When thiophene adsorbed on amorphous SiO2 with 4.1 Si-CH3 per nm² (adsorbed as the whole molecule, 0.69 per square nanometre) is calculated with r2SCAN+rVV10 (remark: not checked against measurements; one small patch, and a learned potential made the glass), the adsorption energy (negative if bound) is -0.57 eV.
We ran r2SCAN+rVV10 on layered hexagonal (held flat) GaN with Gd on 8.33% of the cation sites (clamped to the wurtzite phase's (0001) plane at +2% biaxial strain, one quasi-random Ga44Gd4N48 cell) and found that its mean Bader charge of Ga is 1.69 e, its mean Bader charge of Gd is 1.90 e and its mean Bader charge of N is -1.70 e.
We ran r2SCAN + Boltzmann transport with a constant mean free path on AuCu3-type ScGa3 (r2SCAN lattice parameters and atomic positions) (remark: not checked against measurements) and found that its transverse orbital magnetoresistance Δρ/ρ (averaged over three axes, with field times mean free path at 100 T nm) is 1.2 %, its transverse orbital magnetoresistance Δρ/ρ (averaged over three axes, with field times mean free path at 1000 T nm) is 31 %, its longitudinal orbital magnetoresistance Δρ/ρ (averaged over three axes, with field times mean free path at 100 T nm) is 0.95 % and its longitudinal orbital magnetoresistance Δρ/ρ (averaged over three axes, with field times mean free path at 1000 T nm) is 19 %.
When the reaction Si(CH3)2(N(C(CH3)(NCH3))(CH3))* → Si(CH3)(N(C(CH3)(NCH3))(CH3))* + CH3* on Ni(111) is calculated with optB88-vdW//rev-vdW-DF2 (remark: the same calculation in rev-vdW-DF2 missed its lab check), the activation barrier from the adsorbed reactant is 0.82 eV.
We ran B2GP-PLYP-D3(BJ)//ωB97X-D3(BJ) on gaseous CoH2 (name: cobalt dihydride) (remark: not checked against measurements; lacks the spin-orbit correction) and found that its vertical ionization energy is 9.99 eV.
We ran r²SCAN on V_Si near the Si4O5N2/Si(001) interface (0.6 Å into the Si from interface 2, at a site bonded to 2 O + 2 Si, Fermi level at the VBM of Si, against Si) (remark: one site in one model; a nearby site is lower; a lower state of another sort isn't counted; the defect moves or rebonds away from this site; includes a wider rearrangement of the stack; probably a metastable form; not checked against measurements) and found that its formation energy (charge -2) is 4.49 eV.
When Au ad-cluster of 5 atoms on Ti(0001) (before reaction with the surface) is calculated with r2SCAN+rVV10 (remark: this method missed its lab check; the slab's magnetism may be an artefact), the energy of the heaped or upright form less the flat-lying form is 1.25 eV.
We ran r2SCAN on r2SCAN+rVV10 geometries on a free-standing (110) film of 10 cation layers cut from zinc blende (F-43m) AlN (planes indexed in a 4.4 × 4.4 × 4.4 Å lattice, (2×2) surface mesh, loading of 3 H2O/54 Å² on each face) (remark: the same calculation in r2SCAN+rVV10 missed its lab check) and found that its surface energy (mean of both faces, relative to the crystal and free H2O at 0 K) is -0.54 J/m² and its energy change from the bare film (per H2O taken up, negative if favorable) is -3.453 eV.
We ran BEEF-vdW on rescaled rev-vdW-DF2 geometries on one tin atom incorporated on the iridium sublattice of IrSi at 0.8 Å below the silicon-terminated (011) face (axis convention b < a < c, Sn relaxes away from the substitutional site) (remark: the same calculation in rev-vdW-DF2 missed its lab check on pure metals; reference state: a whole plane shifted sideways, so it may depend on the slab's size; reference state: metastable, as a structure with a displaced host atom lies lower) and found that its segregation energy (from the like site 3.5 Å deep, negative if this site is favored) is -1.77 eV.
We ran harmonic transition-state theory on optB88-vdW//rev-vdW-DF2 on the decomposition of surface-bound CH3C(CH2)CH3 to surface-bound CH3C(CH2)CH2 and hydrogen adatom on Cu(111) (remark: the same calculation in rev-vdW-DF2 missed its lab check on barriers) and found that its log10 of the forward rate constant in s⁻¹ (200 °C) is 1.6, its log10 of the forward rate constant in s⁻¹ (300 °C) is 3.5, its log10 of the forward rate constant in s⁻¹ (400 °C) is 4.8, its log10 of the backward rate constant in s⁻¹ (300 °C, per site at unit coverages) is 8.1 and its log10 of the reaction probability per collision from the gas (300 °C) is -7.5.
When an O atom (bonded to 2 In and 1 Zn; 3.42 Å from the defect) at interstitial H (charge +1; as a hydroxyl; nearest metals Zn at 2.5 Å, Zn at 2.6 Å, Zn at 2.6 Å, Zn at 2.7 Å and Zn at 2.7 Å) in amorphous InZnO_x (In/Zn = 1/1) is calculated with LAK on r2SCAN geometries (remark: such values missed their lab check; a learned potential made the glass; the structure isn't a minimum in HSE06; includes a lasting rearrangement of the glass), the quadrupole coupling C_Q of ¹⁷O is 4.01 MHz.
We ran RPBE on the Σ9 (110)/(-7-78)[1-10] asymmetric tilt grain boundary in bcc Mo (remark: not checked against measurements) and found that its work of separation is 3.43 J/m².
We ran a collision-limit estimate on ωB97M(2)//PBE0-D3(BJ) on the gas-phase reaction [GaCl2I]2 → 2 GaCl2I (remark: not checked against measurements) and found that its log10 of an upper bound on the high-pressure rate constant in s⁻¹ (200 °C) is 8.9, its log10 of an upper bound on the high-pressure rate constant in s⁻¹ (300 °C) is 10.7 and its log10 of an upper bound on the high-pressure rate constant in s⁻¹ (400 °C) is 12.0.
We ran r²SCAN on Se_{Si}-H_{i} in c-Si (trigonal C_3v center, charge q = 0) and found that its bond length H-Si (at the defect, 64-site cell, one k-point) is 1.518 Å and its net spin moment is 1 μB.
We ran ωB97M-V/SMD//B3LYP-D4 on the aqueous-phase Ge–Ge cleavage reaction of GeH2(OH)-GeH3 (a cluster model for Ge) with HF (microsolvated by 3 extra waters, 1 mol/L etchant, associative route) (remark: this method missed its lab check; in ωB97M-V/SMD it lies below a neighboring minimum, so is no barrier from that side) and found that its Gibbs energy of the third transition state relative to the separated reactants (2 H transfers, 25 °C) is 134.8 kJ/mol.
When F_{i}-F_{i} in bixbyite In2O3 (charge -1, spin 1/2, about C1 symmetry, nucleus: F with 3 In at 2.19 to 2.26 Å and 3 O at 2.45 to 2.48 Å, part of the defect, 5.3 Å from the atom with the most spin) is calculated with HSE06, the net spin on the atom (in its Voronoi cell) is 0.001 electrons and the net p spin on the atom (in its PAW sphere) is 0.001 electrons.
We ran HISS on an O dangling bond (backed by two Al) near the interface of amorphous Al2O3 on monolayer MoS2 (1.8 Å into the amorphous Al2O3 from interface 1) (remark: one site in one model; shallow levels aren't counted) and found that its stable charge with the Fermi level at the VBM of monolayer MoS2 is 0.00 e and its stable charge with the Fermi level at the CBM of monolayer MoS2 is -1 e.
We ran HSE06 (relaxed in HSE06) on interstitial O in amorphous Ga-Zn-O with an Ga/Zn atomic ratio of 2/1 (at a site where it rests at charge 0 as a peroxide ion, with O bonded to Ga at 1.92 Å, Zn at 1.96 Å, and O bonded to Ga at 1.87 Å) (remark: a learned potential made the glass; not checked against measurements, and a related check on crystals missed; one site in one model; a lower form of another sort isn't counted) and found that its transition level below conduction band (0/-1) is 1.61 eV, its transition level below conduction band (-1/-2) is 2.11 eV, its transition level above valence band (0/-1) is 1.18 eV and its transition level above valence band (-1/-2) is 0.68 eV.
We ran PBE0-D3(BJ)/SMD//B3LYP-D4 with 12 explicit outer waters on the aqueous complex-formation reaction Pb(NO3)(H2O)4⁺ + NO3⁻ = Pb(NO3)2(H2O)2⁰ + 2 H2O (ligand, in any protonation state: nitrate) (remark: the same calculation in ωB97M-V/SMD missed its lab check; the method's mean absolute error on like measurements is 2.2 log units) and found that its log10 of the binding constant at 25 °C is 3.4.
When TiCl4 adsorbed on a full inhibitor layer of aniline (bound by aniline + OH* → C6H6N* + H2O; 2.7 per nm²), less one molecule per cell, on amorphous TiO2 with 4.1 OH/nm² (A = 1.46 nm², P = 10 Pa) is calculated with transition-state theory on r2SCAN+rVV10 (remark: not checked against measurements; one patch of a glass that a learned potential made; with estimated vibrations), the log10 of the equilibrium fractional coverage by the intact molecule, ignoring reactions (250 °C) is 0.0.
When IrCl(CO)(ads) → IrCl(ads) + CO(ads) on Ir(111) is calculated with harmonic transition-state theory on optB88-vdW//rev-vdW-DF2 (remark: the same calculation in rev-vdW-DF2 missed its lab check on barriers), the log10 of the forward rate constant in s⁻¹ (200 °C) is 9.4, the log10 of the forward rate constant in s⁻¹ (300 °C) is 10.1, the log10 of the forward rate constant in s⁻¹ (400 °C) is 10.6 and the log10 of the backward rate constant in s⁻¹ (300 °C, per site at unit coverages) is 6.8.
We ran HSE06 on a Si dangling bond (backed by two N and one O) near the interface of SiO2 on Si3N4 (depth in a-Si3N4 = 0.7 Å, relative to interface 2) (remark: one site in one model; its depth differs with its charge; this method missed its lab check) and found that its transition level above valence band of amorphous Si3N4 (+1/0) is 2.04 eV, its transition level below conduction band of amorphous Si3N4 (+1/0) is 2.41 eV, its transition level above valence band of amorphous SiO2 (+1/0) is 4.37 eV and its transition level below conduction band of amorphous SiO2 (+1/0) is 3.10 eV.
We ran RPBE//r2SCAN+rVV10 on the reaction 2 Sb (top layer) → Sb2(g) + a dimer vacancy (desorption of a group V dimer) at the two atoms of one dimer (bare Sb and bare Sb) on biaxially strained (+3.0%) clean Si(001)-(2×1) (lateral cell area of 2.51 nm²) (remark: not checked against measurements; no saddle was found) and found that its activation barrier is 4.59 eV.
When the etch reaction YF3(s) + pyridine(g) → YF3(py)(g) (py = pyridine) of YF3 in its bulk form (Pnma) is calculated with ωB97M-V//r2SCAN+rVV10 (remark: only r2SCAN+rVV10 has a lab check's verdict), the overall reaction energy per atom removed is 3.36 eV.